When a 2D sheet of TaNbO$_{2}$S$_{2}$ (No. 8) (1L) is calculated with GGA-PBE, the WF is 6.1 eV.
We ran SevenNet-0 (machine-learned potential) on the (010) surface plane of Na$_{2}$ZnSnO$_{4}$ (No. 12) (4.7 Å slab) and found that its specific surface energy is 1.2 J/m2.
We ran GFN1-xTB (tight binding) on a neutral C-on-Ge antisite (site 1 of 5) in SnSi5Ge5C (Pm) (24-atom cell) and found that its D(E) averaged from about 0.4 eV below to about 0.4 eV above E$_{F}$ is 0.292 states/eV per atom.
We ran r2SCAN meta-GGA on Si3C2Ge (I-4m2) and found that its D(E) averaged from about 0.4 eV below to about 0.4 eV above E$_{F}$ is 0.149 states/eV per atom.
We ran PBE+D3(BJ) on a sheet of WMoS3Se (Cm) (2 layers) (remark: doubtful) and found that its valence band maximum below the vacuum level is 5.6 eV.
We ran r2SCAN+D3(BJ) on ordered MoS$_{0.5}$Se$_{1.5}$ (No. 10) and found that its V/N is 20 Å³/atom.
When the (001) surface plane of Ta$_{2}$WSi$_{6}$ (No. 21) (13.0 Å slab) is calculated with r2SCAN meta-GGA (remark: doubtful: it includes the strain energy of another functional's geometry), the specific surface energy is 2.3 J/m2.
We ran GGA-PBEsol on the (001) surface plane of VO$_{2}$(R) (6.8 Å slab) (remark: doubtful: it includes the strain energy of another functional's geometry) and found that its specific surface energy is 1.5 J/m2.
We ran GGA-PBEsol on C substituting for N (next to 6 W) in W2MoN3 (P-6m2) (under +2% of biaxial strain in the (0001) plane, 1 in 12) and found that its D(E) averaged from about 0.4 eV below to about 0.4 eV above E$_{F}$ is 0.514 states/eV per atom.
When a 2D sheet of GeCr$_{2}$SiTe$_{6}$ (No. 146) (1L) is calculated with rVV10, the formation energy is 0.0 eV atom⁻¹.
When Co$_{3}$NiSi$_{2}$ (No. 6) is calculated with r2SCAN meta-GGA, the formation energy is -0.4 eV atom⁻¹.
We ran GGA-PBE on TlAs (No. 216) and found that its formation energy is 0.1 eV atom⁻¹.
When the (001) surface plane of γ-TeO$_{2}$ (17.6 Å slab) is calculated with PET-OMat-S (machine-learned potential), the specific surface energy is 0.4 J/m2.
When ZrSiO$_{4}$ (No. 3) is calculated with GGA-PBE, the formation energy is -3.0 eV atom⁻¹. In the lab, ZrSiO4 (phase not stated) shows a formation enthalpy of -2033.4 kJ/mol, or -3.5125 eV/atom (298 K).
We ran rev-vdW-DF2 on the neutral C$_{\mathrm{i}}$ defect in FeI$_{3}$ (No. 162) (in the iron-rich limit, using a cell of 24 atoms) and found that its formation enthalpy is 2.2 eV.
When the (010) surface plane of B$_{4}$N$_{3}$P (No. 8) (5.4 Å slab) is calculated with DFT-LDA, the valence band maximum below the vacuum level is 5.9 eV.
We ran GGA-PBE on the (11$\bar{2}$0) surface plane of nickeline (NiAs) (No. 194) (3.6 Å slab) and found that its WF is 4.6 eV.
We ran HSE06@PBE on the (110) surface plane of zincblende AlSb (15.4 Å slab) and found that its calculated direct gap E$_{g}$,dir is 1.871 eV. When bulk AlSb (zincblende, F-43m) is measured, the smallest direct gap is 2.3 eV (295 K, critical point E0, electroreflectance).
When a sheet of 2H-WTe2 (P63/mmc) (1 layer) is calculated with rev-vdW-DF2, the electron affinity is 3.8 eV.
When a vanadium substitutional on tin in ordered Sn$_{0.5}$Ge$_{0.5}$O$_{2}$ (No. 113) (25% V-doped) is calculated with mBJ, the calculated energy of the lowest unoccupied state relative to the highest occupied state is 2.517 eV.
When Sr$_{2}$Zr$_{7}$O$_{16}$ (No. 148) is calculated with HSE06@PBE, the calculated largest eigenvalue gap in the neighborhood of the Fermi level is 6.006 eV and the calculated energy of the lowest unoccupied state relative to the highest occupied state is 6.006 eV.
When a neutral Mg-on-Pb antisite in Mg2Pb (P-3m1) (27-atom cell, Mg-rich) is calculated with r2SCAN meta-GGA (remark: doubtful), the formation enthalpy is 0.1 eV.
When the (110) surface plane of MgO (No. 225) (8.8 Å slab) is calculated with DFT-LDA, the electron affinity is 2.8 eV. In experiments on MgO (Fm-3m), the electron affinity is 1 eV.
When SbNbTe$_{4}$ (No. 31) is calculated with GGA-PBEsol (remark: doubtful: it includes the strain energy of another functional's geometry), the formation energy is -0.2 eV atom⁻¹.
When the (001) surface of Zr (Fm-3m) (6.7 Å film) is calculated with r2SCAN meta-GGA, the D(E) averaged from about 0.2 eV below to about 0.2 eV above E$_{F}$ is 1.906 states/eV per atom.
When the Mn$_{\mathrm{Ni}}$ defect (site 1 of 2) in CoNi$_{3}$Si$_{8}$ (No. 47) (substituted fraction x = 1/6) is calculated with DFT-LDA, the D(E) averaged from about 0.4 eV below to about 0.4 eV above E$_{F}$ is 0.284 states/eV per atom.
We ran DFT-LDA on the B$_{\mathrm{C}}$ defect in a sheet of C (with 12.5% boron and +2% equibiaxial strain in the sheet plane) (remark: doubtful) and found that its WF is 5.8 eV.
When MgCdZn$_{2}$Se$_{2}$S$_{2}$ (No. 8) is calculated with DFT-LDA, the effective mass of electrons is 0.13 m_e.
We ran r2SCAN+D3(BJ) on a two-dimensional (2D) nanosheet of In₄TeSeS₂ (#8) (1 layer thick) and found that its formation energy is -0.6 eV atom⁻¹.
When a 2D sheet of ordered WS$_{1.5}$Te$_{0.5}$ (No. 31) (2L) is calculated with DFT-LDA (remark: doubtful), the electron affinity is 5.3 eV.
When ordered AlSb$_{0.5}$P$_{0.5}$ (No. 160) is calculated with MACE-MPA-0 (machine-learned potential), the V/N is 25 Å³/atom.
We ran r2SCAN meta-GGA on TaNbCN (No. 25) and found that its unit-cell parameter a is 2.865 Å, its b-axis length is 3.007 Å and its c is 5.183 Å.